With CHGNet 0.3.0 (machine-learned potential), we obtain for YZnGa in Imm2 (-2% uniaxial strain along [001]) a volume of 20.2 Å³ per atom.

Calculations on MnRu3Co2 in Amm2 with DFT-PBEsol yield a formation energy of 0.04 eV per atom.

Calculations on ScCr4C4 in I4/m (at 6 GPa) with PBEsol+DMFT yield a largest lasting moment of a d shell in the paramagnet of 0.247 μB, a largest instantaneous moment of a d shell of 1.860 μB and a mass enhancement of the quasiparticles of 1.246.

Calculations on RhCo2Ru2Al5 in P4/mmm with DFT (r2SCAN) yield a calculated band gap of 0.00 eV.

Calculations on Sr2CoPt3Si4 in P-4m2 with DFT-PBEsol yield a bulk modulus of 124 GPa.

With LAK, we obtain for B3AlN2As2 in Pm a calculated band gap of 0.32 eV.

Calculations on GaAlAs2 in P-4m2 (+5.4% shear strain between [100] and [001]) with DFT-PBEsol yield a lowest optical phonon at the zone centre (negative if imaginary) of 68.68 cm⁻¹.

With DFT-PBEsol, we obtain for YNi2Sb in P63/mmc a volume of 17.0 Å³ per atom.

With DD-r2SCANH, we obtain for TeSe3O in P1 (-1.5% biaxial strain in the (001) plane) a calculated smallest direct gap of 1.821 eV.

With DFT-PBEsol, we obtain for Mn2C in Pnnm (+1.6% uniaxial strain along [010]) a density of states within about 0.2 eV of the Fermi level of 1.197 states/eV per atom, a spin polarisation near the Fermi level of 40.66 %, a largest spin moment on one atom of 1.603 μB, a magnetocrystalline anisotropy (positive for an easy axis) of -0.110 meV/atom, a magnetocrystalline anisotropy per volume (positive for an easy axis) of -1.873 MJ/m³ and an orbital moment of the most magnetic element of 0.006 μB.

Calculations on Ca2LaNbO6 in P21/c (+1% uniaxial strain along [001]) with DFT (r2SCAN) yield an energy relative to the unstrained cell of 0.447 meV/atom and a uniaxial stress, positive in tension of 1.109 GPa.

With DFT-PBEsol, we obtain for anticotunnite Li2O (at 8 GPa) (remark: doubtful: two programs disagree under PBEsol) a mean electron effective mass of 0.90 electron masses.